* As2 Ge2 Te5 in P$\bar{3}$m1: r²SCAN+rVV10 incompressibility 39 GPa